Calculations on Mo6Sn2O [Fm-3m, No. 225] with PBEsol (remark: without LO-TO splitting) yield a highest zone-center phonon of 375 cm⁻¹.

Calculations on TaNbCN [P63mc, No. 186] with AM05 yield a density of states within about 0.2 eV of the Fermi level of 0.306 states/eV per atom.

Calculations on Cu2SnSiS4 [I-42m, No. 121] (in the unit cell of Cu2CoSiS4) with SevenNet-l3i5 (machine-learned potential) (remark: without LO-TO splitting) yield a highest zone-center phonon of 573 cm⁻¹.

With r2SCANh+SOC, we obtain for Cu2Al2Se3Te [C2] a theoretical smallest direct gap of 1.988 eV.